Simulation summary

formula	space group	method	result
Ni1 Pd1 S4	C2/c	r2SCAN+rVV10	nickel 3d occupation number per atom 8.7; occupied Ni 3d band center relative to the Fermi level -2.14 eV; palladium 4d occupation number per atom 8.9; occupied Pd 4d band center relative to the Fermi level -3.48 eV; sulfur 3p occupation number per atom 4.3; occupied S 3p band center relative to the Fermi level -4.71 eV
As2 Cd3 O8	P21/c	r²SCAN	cadmium 4d occupation number per atom 9.9; centre of gravity of the occupied Cd 4d states with respect to the top of the valence band -6.03 eV; arsenic 4s occupation number per atom 0.5; centre of gravity of the occupied As 4s states with respect to the top of the valence band -8.26 eV; arsenic 4p occupation number per atom 1.2; centre of gravity of the occupied As 4p states with respect to the top of the valence band -4.38 eV
Nd1 Se4 Tb1 Tl2	P2/m	r2SCAN+rVV10	thallium 6s occupation number per atom 1.9; centre of gravity of the occupied Tl 6s states with respect to the top of the valence band -4.91 eV; thallium 6p occupation number per atom 0.9; neodymium 5d occupation number per atom 1.8; terbium 5d occupation number per atom 1.8; selenium 4p occupation number per atom 4.6
Ba1 Ga1 Pt1 Sr1	R3m	r2SCAN+rVV10	gallium 4p occupation number per atom 2.6; occupied Ga 4p band center relative to the Fermi level -2.39 eV
Y6Ni2Pd	Immm	r²SCAN	yttrium 4d occupation number per atom 2.1; occupied Y 4d band center relative to the Fermi level -1.54 eV; nickel 3d occupation number per atom 8.9; occupied Ni 3d band center relative to the Fermi level -2.06 eV; palladium 4d occupation number per atom 9.3; occupied Pd 4d band center relative to the Fermi level -3.30 eV
Sb2 Sc3 Se1	Immm	r²SCAN	scandium 3d occupation number per atom 1.8; occupied Sc 3d band center relative to the Fermi level -2.89 eV; antimony 5s occupation number per atom 1.6; occupied Sb 5s band center relative to the Fermi level -9.98 eV; antimony 5p occupation number per atom 4.0; occupied Sb 5p band center relative to the Fermi level -3.04 eV
Cu1 F6 Fe1 Mg1	P42nm	r2SCAN+U	copper 3d occupation number per atom 9.2; centre of gravity of the occupied Cu 3d states with respect to the top of the valence band -2.35 eV; iron 3d occupation number per atom 6.0; centre of gravity of the occupied Fe 3d states with respect to the top of the valence band -3.97 eV; fluorine 2p occupation number per atom 5.8; centre of gravity of the occupied F 2p states with respect to the top of the valence band -5.36 eV
Ba1 Cl4 Li1 Rb1	P21/m	r2SCAN+rVV10	rubidium 4p occupation number per atom 6.0; centre of gravity of the occupied Rb 4p states with respect to the top of the valence band -8.61 eV; barium 5p occupation number per atom 6.0; centre of gravity of the occupied Ba 5p states with respect to the top of the valence band -10.72 eV; chlorine 3p occupation number per atom 5.8; centre of gravity of the occupied Cl 3p states with respect to the top of the valence band -1.18 eV
Au4 Ir3 La8 Ni1	R-3m	r²SCAN	iridium 5d occupation number per atom 8.0; occupied Ir 5d band center relative to the Fermi level -2.59 eV; gold 5d occupation number per atom 9.6; occupied Au 5d band center relative to the Fermi level -4.98 eV
Ga1 In4 Mg3	C2/m	r²SCAN	indium 5s occupation number per atom 1.3; occupied In 5s band center relative to the Fermi level -5.20 eV; indium 5p occupation number per atom 2.4; occupied In 5p band center relative to the Fermi level -3.16 eV; gallium 4s occupation number per atom 1.5; occupied Ga 4s band center relative to the Fermi level -5.81 eV
RhGa2Al	Cmcm	r²SCAN	rhodium 4d occupation number per atom 8.4; occupied Rh 4d band center relative to the Fermi level -3.24 eV; gallium 4s occupation number per atom 1.0; occupied Ga 4s band center relative to the Fermi level -6.88 eV; gallium 4p occupation number per atom 2.1; occupied Ga 4p band center relative to the Fermi level -4.26 eV
NiSiF6·6H2O	R-3	r2SCAN+U+rVV10	oxygen 2p occupation number per atom 5.1; centre of gravity of the occupied O 2p states with respect to the top of the valence band -3.94 eV; fluorine 2p occupation number per atom 5.6; centre of gravity of the occupied F 2p states with respect to the top of the valence band -3.80 eV